{"compound": "dried a-SiO2 with strained, exposed Si atoms and 1.4 free OH groups per nm²", "system": "C atom (in C3H5O2; bonded to 2 H and 2 C) of reacted EtCOOH (split into C3H5O2 (on Si) and H (on O)), at a coverage of 0.69/nm²", "method": "r2SCAN ΔSCF on r2SCAN+rVV10 geometries", "remark": "not checked against measurements; one small patch, and a learned potential made the glass; the surface is metastable, as it has a lower form; other products may be lower", "core-level C 1s binding-energy shift (relative to C bonded to 2 H and 2 C in gaseous EtCOOH) [eV]": 0.03, "initial-state part of the C 1s shift (relative to C bonded to 2 H and 2 C in gaseous EtCOOH) [eV]": 0.65, "final-state (screening) part of the C 1s shift (relative to C bonded to 2 H and 2 C in gaseous EtCOOH) [eV]": -0.62}
{"compound": "Si36N22C28H54 model of a-SiCN:H at 39 at% H", "system": "reaction Si-H + HBr → Si-Br + H2 of one molecule with one Si-H bond, at one 1.5 Å bond picked for a low transition state, with the attacked Si bonded to 1 H, 2 N and 1 C, and the leaving H to 1 Si, with the molecule beside it, before it reacts", "method": "r2SCAN+rVV10", "remark": "the glass is a bond-switching model", "r(Si_attacked–H_leaving) [Å]": 1.53, "distance between the attacked Si and the Br of the molecule [Å]": 4.18, "Br(molecule)–H(transferred) distance [Å]": 1.47, "d(H_leaving–H_transferred) [Å]": 1.46}